Calculated properties

| formula | space group | case | method | remark | mean in-plane stress (negative in compression) [GPa] |
|---|---|---|---|---|---|
| CoO | R3m | -3% biaxial strain in the (0001) plane | PBEsol | - | -5.932 |
| trigonal GeSi₃O₈ | No. 143 | +2% biaxial strain in the (10-10) plane, other dimensions held | PBE | - | 3.260 |
| cubic rubidium aluminate | No. 227 | -1.5% biaxial strain in the (110) plane | PBE | - | -3.006 |
| cubic SnNiCuAg | No. 216 | +1% biaxial strain in the (001) plane | PBE | doubtful | 0.511 |
| SnGeSb2Te5 | Cm | +2% biaxial strain in the (010) plane | LDA | - | 1.501 |
| tetragonal molybdenum monoboride | - | -2.4% biaxial strain in the (001) plane, other dimensions held | LDA | - | -22.18 |
| Zn2SeTe | R3m | +2.4% biaxial strain in the (0001) plane, other dimensions held | PBEsol | doubtful | 2.882 |
| monoclinic TiZrHfSiO₈ | No. 3 | +2% biaxial strain in the (100) plane, other dimensions held | r2SCAN | - | 8.188 |
| monoclinic WHfO₅ | No. 6 | +2% biaxial strain in the (100) plane | PBE | - | 3.977 |
| tetragonal HgK₂O₂ | No. 139 | -2% biaxial strain in the (110) plane | PBEsol | - | -2.081 |
| tetragonal ZrHf₃O₈ | No. 115 | +2% biaxial strain in the (100) plane, other dimensions held | r2SCAN | - | 7.409 |
| hunchunite (PbAu₂) | - | +2.4% biaxial strain in the (110) plane | LDA | - | 3.306 |
| tetragonal SnSi₂Ge₃ | No. 119 | +3% biaxial strain in the (001) plane, other dimensions held | PBE | - | 3.764 |
| orthorhombic In₂Ca₃As₄ | No. 58 | -1.5% biaxial strain in the (010) plane | PBEsol | - | -1.686 |
| orthorhombic AlGa₂In₂Sb₅ | No. 44 | -1.5% biaxial strain in the (001) plane | PBE | - | -1.055 |
| monoclinic Ge₂HfN₄ | No. 6 | +4.5% biaxial strain in the (010) plane | PBEsol | - | 13.10 |
| monoclinic HfSSe | No. 10 | -3% biaxial strain in the (100) plane | PBE+D3(BJ) | - | -5.199 |
| rhombohedral AlGa₂ScO₆ | No. 146 | -1.5% biaxial strain in the (0001) plane | PBE | - | -6.702 |
| SiGe | P3m1 | -3% biaxial strain in the (11-20) plane | PBEsol | - | -5.257 |
| tetragonal Fe₂Si₃ | No. 116 | +1.5% biaxial strain in the (001) plane | PBEsol | - | 6.005 |
| zincblende zinc(II) selenide | No. 216 | +2% biaxial strain in the (111) plane, other dimensions held | WC | doubtful | 2.836 |
| rhombohedral MoW₃O₁₂ | No. 148 | +2% biaxial strain in the (11-20) plane | PBE | - | 7.648 |
| Ba2LaCu3O7 | Pmmm | +1.5% biaxial strain in the (001) plane | r2SCAN | - | 3.873 |
| Ag3Cu2In | P-6m2 | -1.5% biaxial strain in the (0001) plane | PW91 | - | -3.021 |
| monoclinic GeSiO₄ | No. 5 | +4.5% biaxial strain in the (001) plane | rigid-ion Morse (force field) | - | 6.664 |
| monoclinic Ti₃HfO₈ | No. 12 | +3% biaxial strain in the (100) plane, other dimensions held | PBEsol | - | 14.71 |
| tetragonal Ti₂CaBaO₆ | No. 123 | +1.5% biaxial strain in the (001) plane | PBEsol | - | 5.306 |
| rhombohedral AlInSc₂O₆ | No. 146 | +2% biaxial strain in the (0001) plane, other dimensions held | PBE | - | 8.395 |
| rhombohedral InAg₃Au | No. 160 | +1.5% biaxial strain in the (0001) plane, other dimensions held | PBEsol | - | 3.010 |
| Sr2HfTiO6 | P4/mmm | -2.4% biaxial strain in the (001) plane, other dimensions held | PBEsol | - | -12.59 |
| TaNb4N5 | P-6m2 | +2.4% biaxial strain in the (11-20) plane, other dimensions held | r2SCAN | - | 18.47 |
| monoclinic Cu₄O₂SeS | No. 3 | -2.25% biaxial strain in the (001) plane, other dimensions held | PBEsol | doubtful | -4.813 |